Simulation summary

Crystal	Symmetry	System	Theory	Remark	Result
beta-gallium(III) oxide	C2/m, #12	vanadium incorporated on the Ga sublattice, minimum-energy configuration at every charge state	DD-r2SCAN	the supercell may bias an open shell's anisotropy; not checked against measurements	algebraically smallest eigenvalue of Pij, the elastic dipole tensor, in the +1 charge state with EF at the valence-band edge (positive if the crystal expands) -2.0 eV; elastic dipole P_mid (intermediate eigenvalue, positive for outward expansion of the crystal), charge +1, EF = VBM -0.5 eV; highest principal component of the elastic dipole tensor, P_max (charge state +1, Fermi level at the valence band maximum, positive for expansion of the host) 0.8 eV
additional C atom in a-Ru37Ta37N26	-	in one cell, at the highest saddle of the easiest endless path, with nearby atoms Ru 1.83, Ru 1.88, Ru 2.02, Ru 2.11 Å away	DFT-r2SCAN	a learned potential made the glass	Bader effective charge of C -0.83 e; approximate partial volume of C 10.3 Å³; Δr_max over all host atoms (found for Ru) 0.51 Å
a-In2O3	-	O atom (bonded to 3 In at 2.07 to 2.20 Å), defect-free, melt-quenched sample 7	HSE06 on r2SCAN geometries	such values missed their lab check; a learned potential made the glass	¹⁷O C_Q 4.00 MHz
a shorted capacitor of polar (Pca21) Hf0.5Zr0.5O2 (001) between V-ended VN(111) electrodes	-	8 cation planes thick, ordered alloy, rock-salt VN strained to fit the film, abrupt single-domain model, polarization counted from cubic fluorite	r2SCAN+rVV10	not checked against measurements	out-of-plane electric field in the film (negative when opposite to the polarization) 2.7 MV/cm
aminated m-HfO2(001) (3.8 μ-NH2 nm⁻², 3.8 μ-OH nm⁻²)	-	C atom (bonded to 2 O, and to O of the surface) of intact adsorbed CO2, at a coverage of 0.95/nm²	PBEsol ΔSCF on r2SCAN+rVV10 geometries	its lab check passed, but had no case like this; the surface is metastable, as it has a lower form; at best metastable, as a reacted form is lower; less sure, as electrons probably drifted into a level that the hole pulls down	EB(C 1s) (adsorbate-free surface E_vac = 0, calibrated to one experimental line) 293.38 eV
reaction Ru(dmbd)(CO)3* → Ru(dmbd)(CO)2* + CO* on Ru(10-15) precovered with 5.9 NH per nm²	-	1.69 nm² cell, dmbd: 2,3-dimethylbutadiene	rev-vdW-DF2	this method missed its lab check on clean surfaces' barriers; the barrier may be far too high, as the path may not begin at the reactant's lowest pose; the layer rearranges into a higher form than its reference, and a lower one may exist; the search may have missed a lower arrangement of the layer; the barrier may be far too high, as the top wasn't joined to the reactant; no saddle, as the path falls straight to the products	highest energy on the proposed pathway, relative to the vapour-phase reactant -2.48 eV
In-site Fe near the a-HfO2/a-In2O3 interface	-	3.0 Å into the a-In2O3 from interface 1	TASK	one site in one model; the glass itself may hold the carrier; includes a wider rearrangement of the stack; involves a charge at which the stack's own anions bond to each other	E(+3/+2) − EV, with EV of amorphous In2O3 0.81 eV; E(+3/+1) − EV, with EV of amorphous In2O3 0.92 eV; E(+2/0) − EV, with EV of amorphous In2O3 0.96 eV
reaction Ru(acac)2(CO)2* → Ru(acac)2(CO)* + CO* on Al/Ru-terminated RuAl(110)	-	acac: acetylacetonate	r2SCAN+rVV10//rev-vdW-DF2	this method puts whole depositions too far uphill; the slab's lower magnetic state isn't used	reaction energy at infinite separation of the adsorbed species -1.41 eV
amorphous In-Ga oxide (In:Ga = 1:2)	-	Ga atom (with a share of the trapped electrons; neighbours O at 1.84, 1.89 and 1.94 Å; nearest metal In at 2.55 Å; 1.39 Å from the defect) at an O vacancy (charge 0; the missing O was bonded to 2 In and 1 Ga; nearest metals Ga at 1.4 Å, In at 2.1 Å, In at 2.5 Å, Ga at 2.9 Å and Ga at 3.3 Å)	LAK on r2SCAN geometries	such values missed their lab check; a learned potential made the glass	⁷¹Ga C_Q -20.2 MHz; electric-field-gradient (EFG) asymmetry η 0.22
Ge at an interstitial site near the interface between HfO2/SiO2 and strained Si0.75Ge0.25(001) (in-plane lattice parameter of Si)	-	7.0 Å into the Si0.75Ge0.25 from interface 4, the lower (001) face of Si0.75Ge0.25 against SiO2, bonded to 2 Ge + 4 Si at charge +2, bonded to 3 Si at charge -2	DFT-HSE06	one site in one model; one charge is only metastable; not converged with the cell's size; this method missed its lab check	trap energy ET − EV for the -1/-2 transition, with respect to the Si0.75Ge0.25 valence band 1.13 eV; CTL (-1/-2) depth below the Si0.75Ge0.25 CBM -0.21 eV; E(-1/-2) − EV, with EV of amorphous HfO2 4.60 eV; trap level (-1/-2) below EC of a-HfO2 0.95 eV; E(-1/-2) − EV, with EV of amorphous SiO2 5.17 eV; trap level (-1/-2) below EC of a-SiO2 2.30 eV
O interstitial in low-density amorphous InGaZnO4 (5.53 g/cm³)	-	site whose q = 0 relaxed structure is a peroxide, cation distances 1.96 Å (Zn) and 2.13 Å (In) for one O, 2.18, 2.24 and 2.33 Å (all In) for the other	DFT-r2SCAN	a learned potential made the glass; not checked against measurements, and a related check on crystals missed; a single hole may be bound too weakly; one site in one model; includes a lasting rearrangement of the glass	effective correlation energy U -0.47 eV
1.6 H atoms nm⁻² on initially bare Si0.5Ge0.5(100) with p(2×2) buckled dimers	-	removal of one surface atom as SiH(g), 1.23 nm² supercell	r2SCAN+rVV10	not checked against measurements; an upper bound; one random arrangement of the alloy	minimum removal energy over the sites sampled, any ligands coming from the surface 6.40 eV